Within GGA-PBEsol, rhombohedral Al₇P₂AsSb₄ in R3m, #160 (keeping the Ga₇P₂AsSb₄ lattice) is found to have a calculated smallest direct gap of 0.369 eV.

monoclinic Sr₄GeTeI₂ in P2/m, #10 (under uniaxial strain of -1.5% in the [100] direction) was studied in rev-vdW-DF2 (remark: doubtful: the gap is so narrow that the bands may be crossed or inverted), where its calculated smallest direct gap equals 0.098 eV.

Within evGW@r2SCAN, KBe4As3 in P4/mmm is found to have a calculated smallest direct gap of 1.737 eV.

Within HSE, orthorhombic GeSi₅C₆ in Pmm2, #25 is found to have a calculated smallest direct gap of 2.234 eV.

monoclinic InAl₃AsSb₃ in Cm, #8 was studied in TASK, where its calculated smallest direct gap equals 1.521 eV.

tetragonal HfPbO₄ in I4̄m2, #119 was studied in HSE, where its calculated smallest direct gap equals 3.166 eV.

trigonal MgAs₂O₆ in P3̄1m, #162 (under uniaxial strain of -0.8% in the [112̄0] direction) was studied in HSE, where its calculated smallest direct gap equals 5.696 eV, its energy relative to the unstrained cell equals 0.659 meV/atom and its uniaxial stress, positive in tension equals -2.645 GPa.

tetragonal Ba₂Sr₂P₂O in I4/mmm, #139 (+2% biaxial strain parallel to (001), zero out-of-plane strain) was studied in GW (G0W0 from r2SCAN), where its calculated smallest direct gap equals 1.577 eV.

Within B3LYP, orthorhombic K₂Li₂TiSe₄ in C222, #21 (shear strain of +1.5% between the [100] and [001] directions) is found to have a calculated smallest direct gap of 3.076 eV.

Within r2SCAN+rVV10, orthorhombic TaO₂F in Imma, #74 is found to have a calculated smallest direct gap of 2.986 eV. As measured, TaO2F (Pm-3m) has an optical gap of 4.1 eV (powder, diffuse reflectance).

Within PBEsol+D3(BJ), monoclinic In₃Ga₂P₂Sb₃ in C2, #5 (ε_biax = +0.8% in the (010) plane) (remark: doubtful: the gap is so narrow that the bands may be crossed or inverted) is found to have a calculated smallest direct gap of 0.024 eV.

hexagonal Zr₂N₂Se in P6₃/mmc, #194 (ε_biax = +0.5% in the (0001) plane) was studied in v2-sregTM, where its calculated smallest direct gap equals 1.613 eV.

Within HSE, Ba3PCl3 in Pm-3m (on the lattice of Sr3PCl3) is found to have a calculated smallest direct gap of 0.889 eV.

Within LDA, tetragonal Sr₂SeH₂ in I4/mmm, #139 is found to have a calculated smallest direct gap of 2.169 eV.

Within HISS, In3GaP3As in Cm is found to have a calculated smallest direct gap of 1.591 eV.

YSO in Cmce (on the lattice of LaSO) was studied in HISS, where its calculated smallest direct gap equals 3.260 eV.

tetragonal Rb₂SeF₄Br₂ in I4/mmm, #139 was studied in HSE, where its calculated smallest direct gap equals 2.788 eV.

K3NbS4 in I-43m was studied in r²SCAN, where its calculated smallest direct gap equals 2.518 eV.

Cs2ZrBr5I in I4mm (+1.6% biaxial strain in the (100) plane, other dimensions held) was studied in DD-RSH-CAM, where its calculated smallest direct gap equals 4.855 eV.

BeZnTe2 in P-4m2 (-0.75% uniaxial strain along [001]) was studied in GGA-PBEsol, where its calculated smallest direct gap equals 1.908 eV.

Within HISS+SOC, monoclinic Sr₂Cu₂HfSe₅ in C2/m, #12 is found to have a calculated smallest direct gap of 1.310 eV.

Within mTASK, orthorhombic MgCd₅Te₆ in C222, #21 (shear strain of +3% between the [010] and [001] directions) is found to have a calculated smallest direct gap of 2.351 eV.

Within HSE, triclinic Cu₂HgBr₂I₂ in P1, #1 is found to have a calculated smallest direct gap of 1.789 eV.

4H-SnS₂ in P6₃mc, #186 (at a pressure of 1.5 GPa) was studied in LDA, where its calculated smallest direct gap equals 1.162 eV. In the lab, SnS2 (CdI2 type, P-3m1) at ambient pressure shows a smallest direct gap of 2.88 eV (single crystal, forbidden direct transitions, optical absorption).